Calculated properties

Formula	Symmetry	Theory	Result
CuAu-ordered InGaSb2	P-4m2	r2SCANh	enthalpy of formation -0.26 eV/atom
Pt1 S1 Sn1	Pca2₁, no. 29	r2SCAN, quasi-harmonic to first order	direction-averaged linear expansion coefficient αL(300 K) computed with the r2SCAN functional 8.0 10⁻⁶/K; average linear thermal expansion coefficient from 300 to 1000 K calculated with r2SCAN 8.5 10⁻⁶/K; r2SCAN Grüneisen parameter γ at 300 K 1.52; (∂P/∂T)_V at 300 K (r2SCAN) 2.97 MPa/K
Gd1 O6 Sb1 Ti1	Pna2₁, no. 33	HSE06	enthalpy of formation -2.69 eV/atom
Ag1 In1 Te4 Zn2	I4̄2m, no. 121	HSEsol	cell volume per atom 30.3 A^3/atom